DFT results

HSE06 on r2SCAN geometries run on V-doped Si3Ge (P-4m2, 2.08% of Si sites substituted, 7.5×10²⁰ cm⁻³), ordered alloy, periodic array of neutral dopants, site beside 2 Si and 2 Ge, at the undoped r2SCAN lattice, site symmetry mm2, no spin-orbit coupling (remark: not checked against measurements; another form is close in energy, and other methods may prefer it) finished: share of the conduction band edge on V = 1.8 %, spin splitting of the conduction band edge (minority minus majority) = 0.000 eV
LAK on r2SCAN geometries run on vanadium-doped SnO2 (space group P42/mnm) with 4.17% of the tin substituted (1.1×10²¹ dopant atoms/cm³), periodic array of neutral dopants, at the undoped r2SCAN lattice, no spin-orbit coupling (remark: not checked against measurements) finished: share of the conduction band edge on V = 0.8 %, spin splitting of the conduction band edge (minority minus majority) = 0.002 eV